Compound & Space group & System & Theory & Calculated band gap [eV] & expt. \\
\hline
TiMo$_{5}$ & P4/mmm & uniaxial [100] strain of -2% & DFT-PBE & 0.0 & - \\
MgZnO$_{2}$ & Pmmn & biaxially strained by -1% in the (010) plane & HSE06@PBE & 4.4 & Mg0.5Zn0.5O (alloy): band gap = 4.5 eV (film, metastable solid solution) \\